First-principles data

Q: What does HISS give for Nb on Hf's site next to Si on Hf's site in monoclinic HfO2 [P21/c] (net spin 1 μB at charge 0 and 2 μB at charge -1, in a metastable form at charge 0) (remark: the host also self-traps holes; such values missed their lab check)?
A: The emission FWHM at 0 K for hole capture in charge state -1 is 0.57 eV.

Task: estimate the HSE06-D3(BJ)//r2SCAN+rVV10 with a ωB97M-V cluster correction result for the etch step (*O)3SiCl + HCl(g) + H2O(g) → (*O)2SiCl2 + *OH + H2O(g) (HCl breaking the Si-O back bond, with H2O as the proton's relay) on α-cristobalite SiO2(101) with 4.9 Cl per nm² (1.63 nm² cell) (remark: r2SCAN+rVV10 missed its lab check on barriers).
Answer: barrier height ΔE‡ above the adsorbed pre-reaction complex 1.58 eV, relative TS energy (separated reactants = 0) 0.99 eV and reverse activation barrier with respect to the adsorbed final state 0.09 eV